Calculated properties

| Formula | Space group | Case | Method | Remark | Result |
|---|---|---|---|---|---|
| α-quartz SiO₂(0001) with a geminal silanol surface concentration of 9.7 × 10¹⁴ cm⁻² | - | surface Si atom (bonded to 3 O, and to C of the adsorbate; 1.0 Å below the adsorbate-free surface's top heavy atom) beside reacted CH2 (turned into CH3O (with OH from the slab, on Si)), coverage 0.70 per nm² | r2SCAN+rVV10 | other products may be lower | smallest bonded Si–O distance 1.62 Å; longest Si-O bond distance 1.63 Å; Si–C bond length to the adsorbate 1.87 Å |
| diffusion of the Si self-interstitial along the coincidence interface of tetragonal WSi2(110) with N-terminated TiN(111) | - | matched at 4:9 surface cells, rotated by 0.2°, TiN strained by 1.2% and 0.4% | RPBE | the same calculation in r2SCAN missed its lab check; an idealized interface | [1̄11] migration barrier 1.13 eV; migration activation energy in-plane, at right angles to [1̄11] 1.13 eV; excess migration barrier over bulk for the easiest direction 0.73 eV; migration barrier in the easiest direction minus the bulk's, plus the segregation energy -5.24 eV |
| the reaction PF2* → PF* + F* on Ni-terminated δ-Ni2Si(100) (axes b < a < c) | - | - | harmonic transition-state theory on RPBE//rev-vdW-DF2 | - | decadic logarithm of the forward rate coefficient in s⁻¹ at 200 °C 1.8; decadic logarithm of the forward rate coefficient in s⁻¹ at 300 °C 3.7; decadic logarithm of the forward rate coefficient in s⁻¹ at 400 °C 5.0; log₁₀(k_−1/s⁻¹), reverse step, per site with θ = 1 for each reacting adsorbate, T = 300 °C 2.3 |
| beta-Ga₂O₃ | C2/m, No. 12 | sulfur-for-oxygen substitution, charge 0, on the O site with 3 Ga at 1.84 to 1.94 Å, atom: Ga with 3 O at 1.82 to 1.85 Å and 1 S at 2.18 Å, 2.2 Å from the defect | PBEsol ΔSCF on r2SCAN geometries | such values missed their lab check, which had only other elements | ΔEB(Ga 2p) relative to the same site in the perfect lattice 0.05 eV; Ga 2p binding energy minus its site-averaged value in the defect-free lattice 0.11 eV |
| a-InGaZnO₄ obtained at a quenching rate of 3 K ps⁻¹ | - | O atom (bonded to 2 In and 1 Ga; 3.89 Å from the defect) at an O vacancy holding one H (charge +1; as H on metal; the missing O was bonded to 1 In and 2 Ga; nearest metals Ga at 1.5 Å, Ga at 2.0 Å, In at 2.5 Å, In at 3.2 Å and Ga at 3.6 Å) | LAK on r2SCAN geometries | such values missed their lab check; a learned potential made the glass; includes a lasting rearrangement of the glass | ¹⁷O NMR quadrupolar coupling parameter C_Q 4.34 MHz |
| surface reaction Ta(NH)I₄(ads) → Ta(HI)NI₃(ads) on N-terminated ε-TaN(101̄1) | - | - | harmonic transition-state theory on r2SCAN+rVV10//rev-vdW-DF2 | the same calculation in rev-vdW-DF2 missed its lab check on barriers; probably too high; only an estimate, as no saddle converged | decadic logarithm of the forward rate coefficient in s⁻¹ at 200 °C -10.0; decadic logarithm of the forward rate coefficient in s⁻¹ at 300 °C -5.8; decadic logarithm of the forward rate coefficient in s⁻¹ at 400 °C -2.8 |
| an O vacancy near the interface of SiO2 on 4H-SiC(1-100) | - | 5.5 Å into the amorphous SiO2 from interface 2, at a site bonded to 2 Si | r²SCAN | one site in one model; the same calculation in HSE06 missed its lab check | thermodynamic charge-state transition energy (+2/0) measured from the valence band top of 4H-SiC 0.08 eV |
| As1 Ga1 | F4̄3m, No. 216 | under a constant hydrostatic pressure of 8 GPa, in tension along [111], other stresses relaxed, stress and strain counted from the hydrostatic state | r²SCAN | - | d(Ga–As) of the most stretched bond at tensile strain ε = 0% 2.383 Å; d(Ga–As) of the most stretched bond at tensile strain ε = 1% 2.393 Å; d(Ga–As) of the most stretched bond at tensile strain ε = 2.5% 2.411 Å; d(Ga–As) of the most stretched bond at tensile strain ε = 5% 2.445 Å; d(Ga–As) of the most stretched bond at tensile strain ε = 7.5% 2.482 Å; d(Ga–As) of the most stretched bond at tensile strain ε = 10% 2.527 Å |
| Al(C₂H₅)I₂ adspecies on the Al termination of Al₃Ti(110) | - | - | r2SCAN+rVV10//rev-vdW-DF2 | the same calculation in rev-vdW-DF2 missed its lab check | ΔE_ads (negative for stable adsorption) -2.15 eV; formation energy taking Al(s), CH₄(g), HI(g) and H₂(g) as the reference states -2.61 eV |
| β-Si₃N₄ | - | interstitial iron atom, net spin 3 μB at charge -1 and 2 μB at charge -2, in a metastable form at charge -1 | HISS | a lower electronic state was found; the carrier changes its orbital on the way; one vibration describes it poorly; from an extrapolated curve; such barriers missed their lab check, and real ones can be far lower | classical barrier for electron capture at charge state -1 (configuration-coordinate diagram) 0.03 eV |
| one Cl atom on free-standing graphene with a six-atom hole (one ring) whose 6 rim atoms each carry one H | - | - | r2SCAN+rVV10 | barely checked against measurements | adsorption energy E_ads at the most favourable site (referenced to the free atom, positive means bound) 1.66 eV; energy relative to ½ Cl2 (at its deepest site) -0.37 eV |
| an isolated pair of neutral Br and Lu atoms | - | lowest electronic state found, spin-unrestricted | scalar-relativistic PBE0 | unlike r2SCAN's | twice the total spin projection (2S_z) at 1 Å 2 |
| gas-phase reaction LaH3 + NH3 → LaH2(NH2) + H2 | - | - | PBE0-D3(BJ) | - | magnitude of the imaginary vibrational frequency at the first-order saddle point 1106 cm⁻¹; N-H distance of the breaking bond at the TS 1.365 Å; La-H distance of the breaking bond at the TS 2.312 Å; TS H-H distance (new bond) 1.024 Å; forming La-N bond length in the transition state 2.387 Å |
| bare TiN(100) versus methylated amorphous SiO2 (a model of SiOCH), with 2.8 Si-CH3 and 1.4 OH per nm² | - | initial uptake of bis(ethylcyclopentadienyl)ruthenium after the inhibitor trimethoxy(phenyl)silane (100 Pa; a layer with a one-molecule gap in each cell wherever it stays), precursor at 10 Pa | transition-state theory on r2SCAN+rVV10 (no better than guessing on published processes) | this method missed its lab check on sticking probabilities; first steps on ideal surfaces, not a film's selectivity; one patch of a glass that a learned potential made; the slab may have a lower form; this approach missed its lab check on selectivity; uptake on SiOCH may be too high; uptake on TiN(100) is rough | log₁₀(r(TiN(100))/r(SiOCH)), T = 250 °C 16.2 |
| gaseous AsCl2(NHtBu)⁻ | - | doublet, anion of: (tert-butylamino)dichloroarsine | ωB97X-D3(BJ) | - | maximum Hirshfeld spin population ρs(Cl) 0.05; Hirshfeld spin population on the tert-butylamido ligand 0.17 |
| Cu | Fm3̄m, No. 225 | vacancy-mediated nickel diffusion, on Cu's site, paired with a vacancy of Cu | r²SCAN | - | Bader atomic charge of nickel in the transition-state configuration 0.04 e; local magnetic moment on Ni in the transition state 0.0 Bohr magnetons; defect relaxation volume in the saddle-point configuration -3.2 Å^3; minimum Ni-Cu distance at the transition state 2.33 Å |
| amorphous multicomponent oxide with In, Ga and Zn cations in a mole ratio of 1:2:1 | - | O atom (of a hydroxyl; neighbours Ga at 2.03 Å (which has 5 O), Ga at 2.05 Å (5 O), Zn at 2.22 Å (5 O); H at 0.981 Å; 0.98 Å from the defect) at interstitial H (charge +1; as a hydroxyl; nearest metals Ga at 2.4 Å, Ga at 2.4 Å, Zn at 2.4 Å, Ga at 2.7 Å and Zn at 2.9 Å), 1 eV broadening, energy scale calibrated to ZnO's measured peak | r2SCAN with a full core hole | not checked against measurements; a learned potential made the glass | absolute height of the 1st of 3 peaks in the oxygen K-edge absorption spectrum 1.24 Mb; X-ray absorption cross-section σ at the 2nd of 3 O K-edge peaks 0.93 Mb; O K-edge absorption cross section at the 3rd of 3 peaks 1.03 Mb |
| amorphous GaZnO_x (Ga/Zn = 2/1) | - | Ga atom (bonded to 5 O; to 4 O without the defect; 3.07 Å from the defect) at an O vacancy holding one H (charge +1; as H on metal; the missing O was bonded to 2 Ga and 1 Zn; nearest metals Ga at 1.8 Å, Zn at 2.0 Å, Ga at 2.5 Å, Zn at 3.1 Å and Ga at 3.3 Å) | r²SCAN | not checked against measurements; a learned potential made the glass; without the cell's charged background, about 0.2 eV higher per unit of positive charge; with the core hole its sign may differ | initial-state ΔBE(Ga 1s) vs. the Ga mean in the defect-free film 0.28 eV; ΔEB(Ga 1s, initial state) with respect to the same site in the defect-free cell -0.09 eV |
| a-Al₂O₃/ZnO(112̄0) heterostructure | - | O atom (bonded to 3 Al at 1.78 to 1.84 Å; 5.0 Å into the amorphous Al2O3 from the interface) in a stack | HSE06 ΔSCF | atoms' shifts narrowly missed their lab check; one small model of the interface; includes this model's interface dipole | O 1s BE shift (reference: mean peak position inside the ZnO) 0.02 eV |
| fragmentation of gaseous Pt(PF₃)₂ into Pt(PF₃) and PF₃⁻ upon electron capture | - | - | B2GP-PLYP-D3(BJ)//ωB97X-D3(BJ) | not checked against measurements | thermochemical threshold Eth(0 K) 2.30 eV |
| reaction Rh(CH₂CHCH₂)₃* + H* → Rh(CH₂CHCH₂)₂* + CH₃CHCH₂* on the Al/Rh-terminated RhAl(110) surface | - | - | optB88-vdW//rev-vdW-DF2 | this method puts whole depositions too far uphill | reaction energy at infinite separation of the adsorbed species -2.22 eV |
| c-Si | - | interstitial zirconium atom, charge 0, spin 1, about C3v symmetry, nucleus: Si with 4 Si at 2.31 to 2.35 Å, 4.84 Å from the atom with the most spin, mean of 3 alike | HSE06 | the ground state is unsure; not fully relaxed | Voronoi atomic spin population ρ 0.013 electrons; local s-channel spin population (PAW-sphere projection) 0.003 electrons; PAW-sphere p spin population of the atom 0.001 electrons; integrated d spin density inside the atomic PAW sphere 0.002 electrons |
| gas-phase reaction RuH2(CO)4 → RuH(CO)4 + H | - | - | PBE0-D3(BJ) | - | r(Ru-H), leaving ligand, reactant geometry 1.634 Å; overall Wiberg-Mayer bond order between the leaving ligand and the rest of the complex 0.55; relaxed bond stiffness (inverse compliance) of the bond being cleaved 222 N/m; Bader charge of the leaving ligand in the reactant -0.17 e; electronic dissociation energy to unrelaxed fragments 313 kJ mol⁻¹ |
| F⁻-induced Si–Ge bond scission in the SiGe model cluster Si(GeH₃)₃-GeH₃ in water | - | 3 further explicit waters, etchant at 1 mol/L, associative path | ωB97M-V/C-PCM//B3LYP-D4 | this method missed its lab check; no saddle was found, so a constrained structure stands in for it | ΔG of TS2 vs. separated reactants (Si–Ge cleavage, 25 °C) 87.2 kJ mol⁻¹ |